Computed values

At the PBE+D3(BJ) level, As in Cmce (at 1 GPa) shows a DOS near E$_F$ (about ±0.2 eV) of 0.100 states/eV per atom.
According to r2SCAN meta-GGA, NbRe in Cmmm, #65 has a DOS near E$_F$ (about ±0.2 eV) of 0.526 states/eV per atom and an average Fermi velocity of 7.374 10⁵ m/s.
At the GGA-PBE level, ordered Mo$_3$Al$_{0.5}$Ga$_{0.5}$ in Pm-3, #200 shows a DOS near E$_F$ (about ±0.2 eV) of 0.468 states/eV per atom.
At the DFT-LDA level, a 2D form of Pt$_3$SSe$_2$Te$_3$ (remark: doubtful) shows a DOS near E$_F$ (about ±0.2 eV) of 0.260 states/eV per atom.
At the GGA-PBEsol level, ZrTaC$_2$ in R-3m, #166 (-2% uniaxial strain along [0001]) shows a DOS near E$_F$ (about ±0.2 eV) of 0.276 states/eV per atom, an average Fermi velocity of 7.165 10⁵ m/s, a ΔE vs. the undeformed cell of 6.668 meV atom⁻¹ and a σ (uniaxial, tension positive) of -9.061 GPa.
At the rev-vdW-DF2 level, HfWS3Se in P3m1 (on the lattice of HfZrS3Se) shows a DOS near E$_F$ (about ±0.2 eV) of 0.309 states/eV per atom.
According to r2SCAN meta-GGA, Nb2C in P-3m1 (+0.8% biaxial strain in the (0001) plane) has a DOS near E$_F$ (about ±0.2 eV) of 0.349 states/eV per atom.
At the DFT-LDA level, ZrMoN$_2$ in P-3m1, #164 (+3% biaxial strain in the (11-20) plane, other dimensions held) shows a DOS near E$_F$ (about ±0.2 eV) of 0.320 states/eV per atom, a ΔE vs. the undeformed cell of 46.00 meV atom⁻¹ and an average in-plane stress (tensile positive) of 21.55 GPa.
According to optB88-vdW, Nb$_6$AlAs in Pm-3, #200 has a DOS near E$_F$ (about ±0.2 eV) of 1.166 states/eV per atom.
At the AM05 level, VTaC$_2$ in P4/mmm, #123 shows a DOS near E$_F$ (about ±0.2 eV) of 0.487 states/eV per atom, an average Fermi velocity of 5.343 10⁵ m/s, an isotropic shear modulus μ (Hill approximation) of 231.9 GPa, a Young's modulus E in the Hill approximation of 563.9 GPa, an elastic tensor component C$_{11}$ of 639.5 GPa and an elastic tensor component C$_{12}$ of 238.2 GPa.
According to GGA-PBE, VW2NbC4 in Pmm2 (at 5 GPa) has a DOS near E$_F$ (about ±0.2 eV) of 0.652 states/eV per atom.
At the GGA-PBEsol level, MnCuAl$_2$ in P4/mmm, #123 shows a DOS near E$_F$ (about ±0.2 eV) of 0.419 states/eV per atom, an average Fermi velocity of 4.522 10⁵ m/s, a spin polarization P close to the Fermi level of -2.49 % and a largest atomic spin magnetic moment of 2.219 Bohr magnetons.